Computed values

According to harmonic transition-state theory on r²SCAN+rVV10//rev-vdW-DF2, Al(acac)(CH<sub>3</sub>)<sub>2</sub>* → Al(CH<sub>3</sub>)<sub>2</sub>* + acac* on the Al/Co-terminated CoAl(110) surface (acac: acetylacetonate) (remark: the same calculation in rev-vdW-DF2 missed its lab check on barriers; the program warned about an electronic state; only an estimate, as no saddle converged; the slab's lower magnetic state isn't used) has a decadic logarithm of the forward rate coefficient in s⁻¹ at 200 °C of 3.3, a decadic logarithm of the forward rate coefficient in s⁻¹ at 300 °C of 5.2, a decadic logarithm of the forward rate coefficient in s⁻¹ at 400 °C of 6.5, a base-10 logarithm of the per-site reverse rate constant in s⁻¹ at 300 °C and unit coverages of 10.1 and a log10 of the reaction probability per gas-surface collision at 300 °C of 0.0. According to harmonic transition-state theory on r²SCAN+rVV10//rev-vdW-DF2, the reaction WCl2* → WCl* + Cl* on W(110) (remark: the same calculation in rev-vdW-DF2 missed its lab check on barriers) has a decadic logarithm of the forward rate coefficient in s⁻¹ at 200 °C of 4.7, a decadic logarithm of the forward rate coefficient in s⁻¹ at 300 °C of 6.2, a decadic logarithm of the forward rate coefficient in s⁻¹ at 400 °C of 7.3 and a base-10 logarithm of the per-site reverse rate constant in s⁻¹ at 300 °C and unit coverages of 5.3.